First-principles data

The reaction O-[C4H12NSi]* + Hf(NEtMe)4 → O-Hf(NEtMe)3* + [C4H12NSi]NEtMe (Hf(NEtMe)4 = tetrakis(ethylmethylamido)hafnium) at a full inhibitor layer of bis(dimethylamino)dimethylsilane (bound by SiMe2(NMe2)2 + H* → SiC4H12N* + C2H7N; 1.7 per nm²) on amorphous HfO$_2$ with 6.7 OH per 100 Å² of surface (1.19 nm² surface unit cell, gas-phase pressure of 10 Pa) was studied in transition-state theory on rev-vdW-DF2//r2SCAN+rVV10 (remark: not checked against measurements; a higher saddle may lie on the way; from a constrained structure, not a true saddle; one patch of a glass that a learned potential made; other bonds change too; the true top may be higher; with estimated vibrations), where its log10(k/s⁻¹) from the adsorbed state at 250 °C equals -7.2.
The reaction O-H* + NiCp2 → O-Ni(C5H5)* + CpH (NiCp2 = bis(cyclopentadienyl)nickel) on amorphous SiO$_2$ with 4.1 OH per 100 Å² of surface (1.45 nm² surface unit cell, gas-phase pressure of 10 Pa) was studied in transition-state theory on optB88-vdW//r2SCAN+rVV10 (remark: r2SCAN+rVV10 missed its lab check on sticking probabilities; one patch of a glass that a learned potential made; the reference surface relaxed to a lower form; the slab has a lower form), where its log10 of the reactive sticking probability at 250 °C equals -3.7.
Within r2SCAN+rVV10, the reaction O-[C6H11]* + HfCl4 → O-HfCl3* + [C6H11]Cl at a full inhibitor layer of 3-hexyne (bound by hexyne + H* → C6H11*; 3.1 per nm²), less one molecule per cell, on TiN(111), with a full layer of O in the places of the next N, and H on one O in three (1.62 nm² cell) (remark: not checked against measurements; from a constrained structure, not a true saddle) is found to have a TS energy relative to separated reactants of 3.16 eV and an activation barrier from the adsorbed state of 3.73 eV.
The reaction [C4H9S]* + Ru(tmm)(CO)3 → [C4H9S]Ru(tmm)(CO)2* + CO (Ru(tmm)(CO)3 = tricarbonyl(trimethylenemethane)ruthenium) at a full inhibitor layer of butanethiol (bound by BuSH → C4H9S* + ½ H2; 6.1 per nm²), less one molecule per cell, on bare W(110) (1.48 nm² cell) was studied in optB88-vdW//r2SCAN+rVV10 (remark: not checked against measurements; from a constrained structure, not a true saddle; the reference layer relaxed to a lower form; the top may be a constrained point on the way into the layer), where its TS energy relative to separated reactants equals 1.61 eV.